orthorhombic LuCu4Ga (space group Cmmm); r2SCAN; volume per atom: 15 Å3/atom
Be2Hg2ZnS5 (space group I-4m2), -3.6% uniaxial strain along [110]; LDA; volume per atom: 19 Å3/atom